Compound	Space group	System	Method	Remark	Result	lab value
GaAl2As3	Immm	-	PET-OMAD-S (machine-learned potential)	-	minimum optical phonon frequency ω_min at the Γ point (imaginary modes negative) 67.58 cm^-1	-
Sc₄In₃N₇	Immm	-	r²SCAN	doubtful	reciprocal of the direction-averaged inverse hole effective mass 0.491 mₑ	-
Ca₃Sn	Pm3̄m	-	HISS	-	minimum optical phonon frequency ω_min at the Γ point (imaginary modes negative) 96.34 cm^-1	-
RuPt₃Ni₂	P3m1	on the lattice of RuCo3Ni2	vdW-DF-cx	-	average DOS within approximately ±0.2 eV of the Fermi level 1.352 states/eV per atom; DOS spin polarization near EF -34.23 %; maximum site-projected spin moment 0.555 Bohr magnetons	-
Rh₂AgSn	Fm3̄m	-	GGA-PBEsol	-	electron-phonon resistivity at 300 K 5.6 μΩ cm	-
Nb₃W₂Al	P4/mmm	on the lattice of V3W2Al	WC	-	average DOS within approximately ±0.2 eV of the Fermi level 0.577 states/eV per atom	-
Ta₆O	C2/m	-2.4% biaxial strain in the (001) plane	optB88-vdW	-	calculated band gap Eg 0.00 eV	-
Li₂CaMg₃Au₆	Cmmm	-	HSE03	-	calculated band gap Eg 0.00 eV	-
CdIn2TeSSe2	P1	-	r²SCAN	-	me* 0.16 mₑ	-
HfFeCoGa	F4̄3m	-	revTPSS	-	volume 13.0 Å³ per atom	-
scheelite-type CaMoO4	I41/a	+3% biaxial strain in the (110) plane	GGA-PBEsol	-	E_strained − E_unstrained 9.061 meV per atom; mean in-plane normal stress in the tension-positive convention 3.657 GPa	-
hexagonal ZrO	-	+5.4% shear strain between [0001] and [1-100]	r²SCAN	-	minimum optical phonon frequency ω_min at the Γ point (imaginary modes negative) 186.6 cm^-1	-
CuNi₂Co₃	P4/mmm	-	r²SCAN+rVV10	-	net spin moment 1.16 μ_B/atom	-
SrMgZn₂Ge₂	P3̄m1	-2.4% biaxial strain in the (0001) plane, other dimensions held	HSE	without LO-TO splitting	highest Γ-point phonon frequency 252 cm^-1	-
CsCl-type ZnMn	-	on the lattice of TaMn	LAK	-	average DOS within approximately ±0.2 eV of the Fermi level 0.404 states/eV per atom; mean Fermi velocity ⟨vF⟩ 7.767 10⁵ m/s; DOS spin polarization near EF -32.68 %; maximum site-projected spin moment 3.946 Bohr magnetons	unstrained Mn0.50Zn0.50 (alloy, β1, CsCl type, Pm-3m): ordered moment 3.4 μB (for Mn, canted, total Mn moment, neutron diffraction)
PtAuGa	P6₃/mmc	-	GGA-PBEsol	without LO-TO splitting	highest Γ-point phonon frequency 197 cm^-1	-